- Na2ZnSbH (P21/m): r²SCAN electron effective mass along a direction 5° from [001] 0.25 m₀, b-axis electron effective mass 0.39 m₀, me* (5° from a*) 2.4 m₀
- HfRbS₃Tl (P2₁/m, No. 11): r²SCAN+rVV10 b-axis electron effective mass 0.36 m₀, electron effective mass along a direction 4° from [001] 3.3 m₀, me* (4° from a*) 8.5 m₀
- CrIn₂O₈W (Cmmm, No. 65): r²SCAN+U b-axis electron effective mass 20 m₀, electron effective mass along the a axis 22 m₀
- MoN₂OSr (Pmc2₁, No. 26): r²SCAN electron effective mass along the a axis 0.40 m₀, electron mass parallel to the c-axis 0.94 m₀, b-axis electron effective mass 5.2 m₀
- H₆HfLi₂O₆ (R-3, No. 148): r²SCAN+rVV10 conduction-band effective mass parallel to the ab plane 0.54 m₀, electron mass parallel to the c-axis 0.58 m₀
- BiCuP₂Se₆ (R-3, No. 148): r²SCAN+rVV10 conduction-band effective mass parallel to the ab plane 0.16 m₀, electron mass parallel to the c-axis 1.1 m₀
- AuCoO₂ (P6₃/mmc, No. 194): r²SCAN+U conduction-band effective mass parallel to the ab plane 0.89 m₀, electron mass parallel to the c-axis 0.66 m₀
- C9H3N3 (C2/c): r²SCAN+rVV10 b-axis electron effective mass 1.8 m₀, electron effective mass along a direction 5° from [001] 2.2 m₀, me* (5° from a*) 8.2 m₀